crystal & symmetry & method & remark & result \\
\hline
orthorhombic AuCa$_{2}$Pt & #38 & r2SCAN & - & elastic stiffness C44 22.2 GPa; elastic stiffness C55 34.6 GPa; elastic stiffness C66 36.8 GPa \\
orthorhombic AgAs$_{2}$La & #57 & r2SCAN & - & elastic stiffness C44 41.0 GPa; elastic stiffness C55 40.9 GPa; elastic stiffness C66 40.1 GPa \\
triclinic C$_{20}$H$_{18}$F$_{4}$N$_{2}$NiO$_{6}$ & #2 & r2SCAN+rVV10 & - & elastic stiffness C24 5.2 GPa; elastic stiffness C25 -10.7 GPa; elastic stiffness C26 -5.8 GPa; elastic stiffness C34 7.9 GPa; elastic stiffness C35 -12.7 GPa; elastic stiffness C36 -5.4 GPa \\
triclinic C$_{14}$H$_{14}$BrFO & #1 & r2SCAN+rVV10 & - & elastic stiffness C24 0.4 GPa; elastic stiffness C25 -0.7 GPa; elastic stiffness C26 7.8 GPa; elastic stiffness C34 -1.5 GPa; elastic stiffness C35 -1.0 GPa; elastic stiffness C36 -0.8 GPa \\
monoclinic C$_{3}$Cr$_{2}$Gd$_{2}$ & #12 & r2SCAN & - & elastic stiffness C11 247 GPa; elastic stiffness C12 97.1 GPa; elastic stiffness C13 96.4 GPa; elastic stiffness C22 218 GPa; elastic stiffness C23 106 GPa; elastic stiffness C33 253 GPa \\
monoclinic MnSe$_{4}$Sn & #10 & r2SCAN+rVV10 & - & elastic stiffness C44 9.0 GPa; elastic stiffness C55 6.5 GPa; elastic stiffness C66 38.7 GPa; elastic stiffness C15 0.7 GPa; elastic stiffness C25 -2.0 GPa; elastic stiffness C35 0.5 GPa \\
monoclinic HgIn$_{2}$Te$_{2}$ & #11 & r2SCAN+rVV10 & elastically unstable & elastic stiffness C46 -0.8 GPa \\
tetragonal CaO$_{4}$Ru & #141 & r2SCAN & - & elastic stiffness C11 115 GPa; elastic stiffness C12 50.5 GPa; elastic stiffness C13 49.5 GPa; elastic stiffness C33 172 GPa; elastic stiffness C44 27.7 GPa; elastic stiffness C66 8.8 GPa \\
tetragonal Al$_{2}$TiV & #139 & r2SCAN & - & elastic stiffness C11 150 GPa; elastic stiffness C12 120 GPa; elastic stiffness C13 78.1 GPa; elastic stiffness C33 182 GPa; elastic stiffness C44 127 GPa; elastic stiffness C66 110 GPa \\
monoclinic Mg$_{2}$N$_{4}$ScTa & #10 & r2SCAN & - & elastic stiffness C44 157 GPa; elastic stiffness C55 121 GPa; elastic stiffness C66 144 GPa; elastic stiffness C15 28.3 GPa; elastic stiffness C25 -28.5 GPa; elastic stiffness C35 -31.5 GPa \\
monoclinic AgF$_{4}$Sr & #12 & r2SCAN & - & elastic stiffness C46 -0.7 GPa \\
ScMgCuZn & F-43m & r2SCAN & - & elastic stiffness C11 115 GPa; elastic stiffness C12 63.5 GPa; elastic stiffness C44 68.4 GPa \\
triclinic C$_{12}$H$_{14}$Cl$_{4}$N$_{2}$O$_{2}$U & #2 & r2SCAN+rVV10 & - & elastic stiffness C11 32.0 GPa; elastic stiffness C12 14.1 GPa; elastic stiffness C13 15.7 GPa; elastic stiffness C22 23.6 GPa; elastic stiffness C23 15.6 GPa; elastic stiffness C33 24.6 GPa \\
Zn9Mn3(PO4)8 & P-1 & r2SCAN+U & - & elastic stiffness C44 22.1 GPa; elastic stiffness C55 28.2 GPa; elastic stiffness C66 26.9 GPa; elastic stiffness C14 -9.8 GPa; elastic stiffness C15 2.4 GPa; elastic stiffness C16 4.8 GPa \\
tetragonal PbPd$_{2}$Sm$_{2}$ & #127 & r2SCAN & - & elastic stiffness C11 128 GPa; elastic stiffness C12 63.4 GPa; elastic stiffness C13 71.8 GPa; elastic stiffness C33 112 GPa; elastic stiffness C44 33.5 GPa; elastic stiffness C66 34.1 GPa \\
rhombohedral LaO$_{3}$Sb & #160 & r2SCAN & - & elastic stiffness C11 124 GPa; elastic stiffness C12 91.2 GPa; elastic stiffness C13 35.6 GPa; elastic stiffness C33 32.0 GPa; elastic stiffness C44 12.0 GPa; elastic stiffness C14 3.4 GPa \\